According to PET-MAD-S 1.6 (machine-learned potential), AuGaGeTe$_4$ (Aem2, No. 39) has an average volume per atom of 31.3 Å^3/atom.

According to PBE, NiHfO$_3$ (R$\bar{3}$, No. 148) (remark: doubtful) has a harmonic mean of the directional hole effective masses of 5.573 m_0.

According to TPSS, NaLiS$_2$ (P$\bar{6}$m2, No. 187) has a harmonic mean of the directional hole effective masses of 1.480 m_0.

At the PBE+U level, Sr2Cu2VF12 (P-1) shows a net magnetic moment μ of 0.06 μ_B/atom.